First-principles data

NH₂/NH-terminated β-Si₃N₄(0001) with 6.0 NH₂ nm⁻² and 6.0 NH nm⁻², N atom (in C8H20N3W; bonded to C and W; one of 2 alike) of the adsorbed product of the step N-W(NtBu)2(NMe2)* + NH3 → N-W(NtBu)2(NH2)* + HNMe2 (earlier: W(NtBu)2(NMe2)2 binds at N-H and loses NMe2 as HNMe2), adsorbate coverage of 0.67 per nm² by r2SCAN on r2SCAN+rVV10 geometries (remark: the product may have lower forms) -> Bader charge of N (ground state) -1.24 e, Bader charge of N (with the core hole, counting its charge) -1.13 e, adsorbate's gain of Bader electrons with the core hole (which overstates the charge transfer) 0.21, range of the initial-state N 1s shifts over the like atoms (highest less lowest) 0.19 eV